DFT results

BiSO (I4/mmm)
functional: r²SCAN
ΔHf: -0.88 eV/atom

Ga4 P4 S1 Zn1 (R3m)
functional: LDA
remark: doubtful: it includes the strain energy of another functional's geometry
ΔHf: -0.49 eV/atom

Ga2 La1 Mg1 Pd1 (F222)
functional: r²SCAN
ΔHf: -0.66 eV/atom

BaPb3S4 (Cmmm)
functional: GGA-PBEsol
ΔHf: -0.95 eV/atom

B1 Ge2 Mo6 (P-31m)
functional: MS-PBEl
ΔHf: 0.24 eV/atom

Nb5 S12 Ta1 Zr2 (P1)
functional: HSE06
ΔHf: -1.28 eV/atom

MgSiO3 post-perovskite (Cmcm)
functional: MACE-MPA-0+D3(BJ) (machine-learned potential)
ΔHf: -2.84 eV/atom
measured: MgSiO3 (enstatite, Pbca): formation enthalpy = -1546.8 kJ/mol (298 K)

NbSi3C4 (R3m)
functional: PET-OMAD-S (machine-learned potential)
ΔHf: -0.07 eV/atom

WPt3 (P4/mmm)
functional: LDA
ΔHf: -0.27 eV/atom

Cu3 Ir1 (Pmmm)
functional: r²SCAN
ΔHf: 0.12 eV/atom

Ca2NiCu (Amm2)
functional: GGA-PBEsol
ΔHf: -0.09 eV/atom

Al1 N4 Sc2 Y1 (P4mm)
functional: r²SCAN
ΔHf: -1.74 eV/atom

Zr2CrMnFe2 (C2/m)
functional: r²SCAN+rVV10
remark: doubtful
ΔHf: -0.09 eV/atom

CrIn4 (Im-3m)
functional: r²SCAN
ΔHf: 0.09 eV/atom

Ag2 Cd1 Pt1 (P4mm)
functional: RPA@r²SCAN
ΔHf: -0.13 eV/atom

Cu1 Ga2 Na1 O4 (P-6m2)
functional: MACE-MPA-0 (machine-learned potential)
ΔHf: -1.57 eV/atom